Calculated properties

Formula & Symmetry & System & Theory & Remark & Tensile surface stress averaged over directions [N/m] \\
\hline
Y4InS2 & Cmcm & (001) surface, ending in half a plane of YIn over Y & r²SCAN+rVV10 & - & 1.1 \\
K6CoSe4 & P63mc & (11-20) surface, ending in K over KSe & r²SCAN+rVV10 & - & 0.0 \\
PbFe$_2$As$_2$O$_{10}$H$_2$ & C2/m & (001) facet, top layer half a layer of PbO$_2$, then As & r²SCAN+U & - & 0.7 \\
ZnBa$_2$N$_2$ & I4/mmm & (101) facet, top layer Ba, then N & DFT (r2SCAN) & The ionisation energy lies outside the usual range, so it may be wrong & 0.8 \\
Co$_2$O$_5$P & I4$_1$/amd & (001) facet, top layer half a layer of Co, then 2 O & DFT (r2SCAN) & - & -0.3 \\
brezinaite (Cr$_3$S$_4$) & C2/m & (001) facet, top layer half a layer of Cr, then S & DFT (r2SCAN) & - & -0.1 \\
PbU & I4$_1$/amd & (101) facet, top layer Pb, then U & DFT (r2SCAN) & - & 0.9 \\
VNiO$_3$ & P$\bar{1}$ & (001) facet, top layer Ni, then 3 O & r²SCAN+U & - & -1.1 \\
Sn$_2$Pu & I4$_1$/amd & (001) facet, top layer Sn, then Pu & DFT (r2SCAN) & - & 0.2 \\
Al$_2$ZnPt$_2$NiZr$_3$ & Amm2 & (010) facet, top layer Zr, then Pt & DFT (r2SCAN) & - & 1.6 \\
Ta$_2$Ti$_4$C$_5$ & C2/m & (001) facet, top layer half a layer of C, then Ti$_2$Ta & DFT (r2SCAN) & - & 1.1 \\
orthorhombic Fe3B & Pnma & (010) surface, ending in Fe over FeB & DFT (r2SCAN) & - & 2.4 \\
β-Al$_3$Y & - & (0001) facet, top layer Y, then 3 Al & DFT (r2SCAN) & - & 2.1 \\
RhZrP & Pnma & (001) facet, top layer Rh, then P & DFT (r2SCAN) & - & 1.9 \\
Ti6Al2N & P-3m1 & (0001) surface, ending in Ti3Al over N & DFT (r2SCAN) & - & 1.4 \\
Cu3Al & I4/mmm & (101) surface, ending in half a plane of Cu over Cu and Al & DFT (r2SCAN) & - & 0.5 \\
Al$_2$GdSi$_2$ & P$\bar{3}$m1 & (10$\bar{1}$0) facet, top layer half a layer of Gd, then AlSi & DFT (r2SCAN) & - & 0.8 \\
Ba2Ir3O9 & I23 & (100) surface, ending in half a plane of Ba over half a plane of O, half a plane of O, half a plane of Ba and IrO2 & DFT (r2SCAN) & - & 0.8 \\
In2SbP & I-42d & (001) surface, ending in half a plane of In over SbP & r²SCAN+rVV10 & - & 0.4 \\
Cr$_5$ZrP$_3$ & P2$_1$/m & (10$\bar{1}$) facet, top layer Zr, then 2 Cr & DFT (r2SCAN) & - & -0.6 \\
C7H14Ag2N4S2 & P-1 & (001) surface, ending in N over AgC & r²SCAN+rVV10 & - & 0.1 \\
CuTiGe & Pnma & (100) facet, top layer Ti, then Cu & DFT (r2SCAN) & - & -1.7 \\
Tb3InN & Pm-3m & (110) surface, ending in half a plane of Tb over TbInN & DFT (r2SCAN) & - & 1.4 \\
Ni$_2$Co$_3$Fe$_2$ & C2/m & (112) facet, top layer Ni2Co3Fe2, then Ni2Co3Fe2 & DFT (r2SCAN) & - & 2.1 \\
ScSe$_5$ & Cmcm & (021) facet, top layer half a layer of Se, then Se & r²SCAN+rVV10 & - & -0.6 \\
γ-TeO2 & P212121 & (001) surface, ending in O over Te & DFT (r2SCAN) & - & 1.0 \\
Sr2CoF6 & P21/c & (100) surface, ending in F over Sr, F and F & r²SCAN+U & - & 0.2 \\
Ni$_5$O$_{12}$As$_2$ & C2/m & (010) facet, top layer Ni$_2$O$_4$, then NiO$_4$As$_2$ & DFT (r2SCAN) & - & 2.0 \\
SnHgAg$_2$S$_4$ & I$\bar{4}$2m & (110) facet, top layer half a layer of Ag, then S & r²SCAN+rVV10 & - & 0.4 \\
PtMg$_2$Ca & Pnma & (100) facet, top layer 2 Mg, then Pt & DFT (r2SCAN) & - & 0.1 \\
Ir$_2$Mg$_2$Ge & Immm & (011) facet, top layer half a layer of Ge, then Ir & DFT (r2SCAN) & - & 1.7 \\
TmCo₃B₂ & P6/mmm, #191 & (112̄0)-oriented surface, top layer half a plane of Co, then TmCoB₂ & DFT (r2SCAN) & - & -2.8 \\